Simulation summary

- zirconium monosulfide in P4/nmm, No. 129: GFN1-xTB (tight binding) mean density of states in a window of roughly ±0.4 eV centred on E_F 3.398 states/eV per atom
- Y4N2Te3 in C2/m, No. 12: HLE16 (remark: doubtful) orientationally averaged effective hole mass (harmonic average) 0.746 mₑ
- TiPt4S10 in P-3m1, No. 164: rVV10 mean density of states in a window of roughly ±0.4 eV centred on E_F 0.193 states/eV per atom
- Rb3BiF6 in R3, No. 146, neutral vacant Rb site (Va_Rb) (site 1 of 3), 30-atom cell, chemical potentials of the pure elements: r2SCAN+rVV10 defect formation energy 4.89 eV